First-principles data

Task: estimate the DFT-r2SCAN result for tetragonal Ti10Mn8FeRu (I4/mmm, #139) (remark: doubtful).
Answer: volume 13.7 Å³/atom

Q: What does PET-OMat-S (machine-learned potential) give for orthorhombic Cd4HgS4Te (Imm2, #44)?
A: The volume is 28.2 Å³/atom.

Q: What does DFT-r2SCAN give for orthorhombic Ti5Nb (Amm2, #38)?
A: The volume is 17.4 Å³/atom.

Q: What does DFT-r2SCAN give for tetragonal Ti4IrCo (P4/mmm, #123)?
A: The volume is 14.9 Å³/atom.

Task: estimate the DFT-PBEsol result for ZnCd5O6 (P31m).
Answer: volume 15.3 Å³/atom

Task: estimate the DFT-PBEsol result for tetragonal Ba4RhAu (P4/mmm, #123).
Answer: volume 36.8 Å³/atom

Task: estimate the DFT-r2SCAN result for orthorhombic Y6Ir3CoNi2Zn3 (Imm2, #44).
Answer: volume 19.2 Å³/atom

Task: estimate the r²SCAN+D3(BJ) result for trigonal HfP2O6ClF (P3m1, #156).
Answer: volume 15.4 Å³/atom